{"formula": "a single Co adatom on Ru(0001) with Zn in a quarter of its top layer", "xc": "DFT-PBEsol", "remark": "the added element's arrangement is assumed", "nearest-neighbor Ru distance at the saddle point of the minimum-barrier hop [angstrom]": 2.20, "Δz from the clean surface's topmost atom, at the saddle point of the hop with the lowest activation energy [angstrom]": 1.52, "Bader charge at the saddle point of the lowest-barrier hop [e]": 0.11, "absolute Hirshfeld spin moment of the adatom at the saddle point of the easiest hop [Bohr magnetons]": 1.86}